Simulation summary

[revTPSS] Cs2PtBi2 (Cmcm): ΔHf = -0.34 eV per atom
[r²SCAN] tetragonal S1 Se3 Sn5 Te1 (I4mm, #107): ΔHf = -0.35 eV per atom
[PBEsol] monoclinic Pb1 Se1 Sn1 Te1 (P2/m, #10): ΔHf = -0.37 eV per atom
[MACE-MPA-0 (machine-learned potential)] orthorhombic Ta3 Ti2 W3 (Immm, #71): ΔHf = -0.05 eV per atom
[r2SCAN+D3(BJ)] orthorhombic Se5 Ti1 (Cmcm, #63): ΔHf = -0.64 eV per atom
[PBEsol] orthorhombic As1 O8 Sc2 V1 (Amm2, #38): ΔHf = -2.57 eV per atom
[HSE06] orthorhombic Mg1 Se3 Sn3 Te1 (Pmm2, #25) (remark: doubtful: it includes the strain energy of another functional's geometry): ΔHf = -0.55 eV per atom
[HSE06] GePbC (I41md): ΔHf = 1.04 eV per atom